Computed values

At the r²SCAN level, rhombohedral VGaO<sub>2</sub> (space group R-3m) shows a density of states N(E) averaged over approximately E<sub>F</sub> ± 0.2 eV of 0.650 states/eV per atom and an average Fermi velocity of 3.039 10⁵ m/s.